baddeleyite-type hafnia, substitutional As impurity at the Hf site (AsHf), total spin moment of 0 μB in the -3 charge state and 1 μB in the -4 charge state
functional: HISS
remark: one charge is never the lowest (negative U); the same atoms are lower as another defect; it has rearranged away from the named sites
mass-weighted displacement ΔQ between charge states -3 and -4: 11.94 amu^½ Å
maximum ionic displacement between the -3 and -4 charge states: 1.32 angstrom

α-aluminum oxide (R-3c), substitutional Rh impurity at the Al site (RhAl), total spin moment of 1 μB in the +1 charge state and 0 μB in the 0 charge state
functional: HISS
mass-weighted displacement ΔQ between charge states +1 and 0: 0.84 amu^½ Å
maximum ionic displacement between the +1 and 0 charge states: 0.06 angstrom

4H-silicon carbide, interstitial H atom (H_i), net spin moment: 1 μB for charge 0, 0 μB for charge -1, metastable defect configuration for charge -1
functional: DD-r²SCAN
remark: one charge is never the lowest (negative U)
mass-weighted displacement ΔQ between charge states 0 and -1: 1.11 amu^½ Å
maximum ionic displacement between the 0 and -1 charge states: 0.16 angstrom

diamond cubic Si (Fd-3m), Ga on Si's site next to interstitial C, net spin 0 μB at charge +1 and 1 μB at charge 0, in a metastable form at charge 0
functional: HSE
remark: it has rearranged away from the named sites
mass-weighted displacement ΔQ between charge states +1 and 0: 8.60 amu^½ Å
maximum ionic displacement between the +1 and 0 charge states: 0.98 angstrom

CuAu-type InGaAs2, In-on-As antisite defect (InAs), total spin moment of 1 μB in the +1 charge state and 0 μB in the 0 charge state
functional: DD-r²SCAN
mass-weighted displacement ΔQ between charge states +1 and 0: 4.38 amu^½ Å
maximum ionic displacement between the +1 and 0 charge states: 0.21 angstrom

α-quartz silicon dioxide, interstitial H atom adjacent to a substitutional Mg impurity at the Si site (H_i–Mg_Si), net spin moment: 0 μB for charge +1, 1 μB for charge 0, metastable defect configuration for charge +1
functional: r²SCAN
remark: it has rearranged away from the named sites
mass-weighted displacement ΔQ between charge states +1 and 0: 11.87 amu^½ Å
maximum ionic displacement between the +1 and 0 charge states: 1.41 angstrom

H interstitial near the interface between HfO2/SiO2 and Si0.75Ge0.25(001) strained to Si, bottom (001) Si0.75Ge0.25/SiO2 interface #4, site 6.6 Å into Si0.75Ge0.25, 2-fold coordinated to Si at q = +1, 1-fold to Si at q = -1
functional: HSE
remark: one site in one model; a metastable level; this method missed its lab check; includes rebonding
mass-weighted displacement ΔQ between charge states 0 and -1: 6.3 amu^½ Å

bixbyite indium(III) oxide (Ia-3), substitutional Cu impurity at the In site (CuIn), In site with 6 O ligands, mean bond length 2.18 Å, net spin moment 2 μB when the charge is 0 and 1 μB when it is -1, metastable geometry at charge -1
functional: DD-r²SCAN
mass-weighted displacement ΔQ between charge states 0 and -1: 2.25 amu^½ Å
maximum ionic displacement between the 0 and -1 charge states: 0.24 angstrom

β-gallium(III) oxide, interstitial C atom (C_i), net spin moment: 1 μB for charge +3, 0 μB for charge +2, metastable defect configuration for charge +2
functional: HSE
remark: one charge is never the lowest (negative U)
mass-weighted displacement ΔQ between charge states +3 and +2: 5.39 amu^½ Å
maximum ionic displacement between the +3 and +2 charge states: 0.63 angstrom

β-silicon nitride (P63/m), substitutional Os impurity at the Si site (OsSi), net spin moment: 2 μB for charge -4, 1 μB for charge -5, metastable defect configuration for charge -5
functional: DD-r²SCAN
remark: one charge is never the lowest (negative U); the spin is unsure; an unsure charge correction
mass-weighted displacement ΔQ between charge states -4 and -5: 3.32 amu^½ Å
maximum ionic displacement between the -4 and -5 charge states: 0.44 angstrom

gallium(III) nitride, interstitial H atom adjacent to a Ga vacancy (H_i–V_Ga), total spin moment of 1 μB in the +1 charge state and 2 μB in the 0 charge state
functional: HSE
remark: the spin is unsure; may be a broken-symmetry spin state
mass-weighted displacement ΔQ between charge states +1 and 0: 1.94 amu^½ Å
maximum ionic displacement between the +1 and 0 charge states: 0.21 angstrom

zinc blende SiGe (F-43m), substitutional Re impurity at the Si site (ReSi), chemically ordered alloy, total spin moment of 2 μ_B in the +1 charge state and 1 μ_B in the 0 charge state
functional: DD-r²SCAN
mass-weighted displacement ΔQ between charge states +1 and 0: 0.80 amu^½ Å
maximum ionic displacement between the +1 and 0 charge states: 0.03 angstrom

HZO (Pc), substitutional Y impurity at the Hf site (YHf), net spin moment: 2 μB for charge +1, 1 μB for charge 0, metastable defect configuration for charge 0
functional: HSE
remark: the same atoms are lower as another defect
mass-weighted displacement ΔQ between charge states +1 and 0: 3.12 amu^½ Å
maximum ionic displacement between the +1 and 0 charge states: 0.19 angstrom

missing O atom near the interface of amorphous Al2O3 with amorphous InGaZn4O7, distance to interface 2 = 1.3 Å, in a-Al2O3, nearest neighbors 2 × Al, 1 × In
functional: HSE
remark: one site in one model; one charge is only metastable; includes a wider rearrangement of the stack; a lower structure may be missing; this method missed its lab check; includes rebonding
mass-weighted displacement ΔQ between charge states +2 and 0: 17.9 amu^½ Å

zinc-blende GaAs (F-43m), Si on Ga's site next to a vacancy of As, net spin 0 μB at charge 0 and 1 μB at charge -1
functional: HISS
remark: the same atoms are lower as another defect
mass-weighted displacement ΔQ between charge states 0 and -1: 5.07 amu^½ Å
maximum ionic displacement between the 0 and -1 charge states: 0.56 angstrom

N dangling bond (backed by three Ga) near the interface of HfO2 on GaN(0001), d = 1.3 Å into GaN, interface 2: N-polar GaN(000-1)/HfO2
functional: HSE
remark: one site in one model; the defect moves or rebonds away from this site; this method failed its lab check on Si and SiC; includes rebonding
mass-weighted displacement ΔQ between charge states +1 and -1: 12.2 amu^½ Å

hydrogen interstitial close to the amorphous HfO2/amorphous InGa3Zn2O8 interface, on the a-InGa3Zn2O8 side, 4.9 Å from interface 1, bonds: 1 O at charge +1, 1 Ga and 1 Zn at charge -1
functional: HSE
remark: one site in one model; one charge is only metastable; a charge may be bound only by the small cell; its depth differs with its charge; this method missed its lab check; includes rebonding
mass-weighted displacement ΔQ between charge states +1 and 0: 14.3 amu^½ Å

missing O atom near the interface of amorphous SiO2 with amorphous InGaZnO4, within a-SiO2, 3.0 Å beyond interface 2, first shell of 2 Si
functional: HSE
remark: one site in one model; one charge is only metastable; not converged with the cell's size; this method missed its lab check; includes rebonding
mass-weighted displacement ΔQ between charge states +2 and 0: 21.0 amu^½ Å

monoclinic ZrO2 (P21/c), Os on Zr's site, net spin 1 μB at charge -3 and 0 μB at charge -4, in a metastable form at charge -3
functional: r²SCAN
remark: one charge is never the lowest (negative U)
mass-weighted displacement ΔQ between charge states -3 and -4: 1.82 amu^½ Å
maximum ionic displacement between the -3 and -4 charge states: 0.13 angstrom

hexagonal lanthana (P-3m1), substitutional Zn impurity at the La site (ZnLa), total spin moment of 0 μB in the -1 charge state and 1 μB in the -2 charge state
functional: HISS
remark: one charge is never the lowest (negative U)
mass-weighted displacement ΔQ between charge states -1 and -2: 6.48 amu^½ Å
maximum ionic displacement between the -1 and -2 charge states: 0.69 angstrom

interstitial-type Hf defect near the interface of a monoclinic HfO2(001) layer on non-crystalline SiO2, d = 1.1 Å from interface 2 into a-SiO2, bonding: 5 O (q = +4), 6 O (q = -2)
functional: HSE
remark: one site in one model; a metastable level; includes a wider rearrangement of the stack; the defect moves or rebonds away from this site; not converged with the cell's size; this method missed its lab check; includes rebonding
mass-weighted displacement ΔQ between charge states +4 and +3: 16.6 amu^½ Å

magnesia, substitutional P impurity at the O site (PO), total spin moment of 0 μB in the +5 charge state and 1 μB in the +4 charge state
functional: HISS
remark: it has rearranged away from the named sites; one charge is never the lowest (negative U); an unsure charge correction
mass-weighted displacement ΔQ between charge states +5 and +4: 6.64 amu^½ Å
maximum ionic displacement between the +5 and +4 charge states: 0.71 angstrom

InGaZnO4 (P2/m), Li on Zn's site next to interstitial H, with its cations ordered, net spin 1 μB at charge +1 and 0 μB at charge 0
functional: DD-r²SCAN
mass-weighted displacement ΔQ between charge states +1 and 0: 2.88 amu^½ Å
maximum ionic displacement between the +1 and 0 charge states: 0.16 angstrom

diamond-cubic Ge (Fd-3m), Sn on Ge's site next to interstitial H, net spin 0 μB at charge +1 and 1 μB at charge 0, in a metastable form at charge +1
functional: DD-r²SCAN
remark: one charge is never the lowest (negative U); the pair isn't bound at some charges; one charge would lose its carrier to a band
mass-weighted displacement ΔQ between charge states +1 and 0: 1.55 amu^½ Å
maximum ionic displacement between the +1 and 0 charge states: 0.09 angstrom